Computed values

gas-phase ligand-exchange intermediate (reactants TaBr5 + AlCl3, products TaBr4Cl + AlBrCl2), singlet, with both the old and the new bonds / ωB97X-D3(BJ) / Al–Br distance (bond formed in the reaction) 2.37 Å / MBO(Al–Br) for the bond formed during the reaction 0.74
reactant complex (RC) for the ligand-exchange reaction BBr3 + AlCl3 → BBr2Cl + AlBrCl2 in the gas phase, singlet / ωB97X-D3(BJ) / Al–Br distance (bond formed in the reaction) 2.61 Å / MBO(Al–Br) for the bond formed during the reaction 0.43
reactant complex (RC) for the ligand-exchange reaction MoO2Br2 + AlI3 → MoO2BrI + AlBrI2 in the gas phase, singlet / ωB97X-D3(BJ) / Al–Br distance (bond formed in the reaction) 4.37 Å / MBO(Al–Br) for the bond formed during the reaction 0.00
gaseous AlBr3, name: aluminium tribromide / ωB97X-D3(BJ) / distance from central Al to ligand Br 2.219 Å / ∠Br–Al–Br 120 degrees
gaseous AlBr3(PH3) / PBE0-D3(BJ) / Al-Br bond distance, center to ligand 2.266 Å / Al-P bond distance, center to ligand 2.465 Å / intrinsic atomic orbital charge on the central Al 0.67 e / QTAIM charge on the central Al 2.33 e
gas-phase ligand-exchange intermediate (reactants TaBr5 + AlH3, products TaHBr4 + AlH2Br), singlet, with both the old and the new bonds / ωB97X-D3(BJ) / Al–Br distance (bond formed in the reaction) 2.40 Å / MBO(Al–Br) for the bond formed during the reaction 0.68
TS for the homogeneous vapor-phase exchange of ligands that converts SiBr4 and AlH(CH3)2 into SiHBr3 and Al(CH3)2Br, singlet path, step 1 of 2 / ωB97X-D3(BJ) / Al–Br distance (bond formed in the reaction) 2.62 Å / MBO(Al–Br) for the bond formed during the reaction 0.34
the transition state of the gas-phase ligand exchange MoO2Br2 + Al(C2H5)3 → MoO2(C2H5)Br + Al(C2H5)2Br, singlet path / ωB97X-D3(BJ) / length of the developing aluminum–bromine bond 4.39 Å / Mayer bond order of the incipient Al···Br bond 0.00